First-principles data

r2SCAN+rVV10 predicts that tetragonal LaI2Cl (space group No. 87) has a density of 4.69 g cm⁻³, an energy relative to competing phases of 19 meV per atom and an E_coh per atom of 4.24 eV per atom. r2SCAN gives the (112) surface of V3Ni10Si (space group C2/m) a surface energy per unit area of 2.3 J/m2. r2SCAN predicts that cubic Y6In2O (space group No. 225) has a G-modulus of 32 GPa and a Young's modulus E of 83 GPa. r2SCAN+rVV10 gives cubic Be3WN4 (space group No. 215) a heat of formation of -1.0 eV per atom.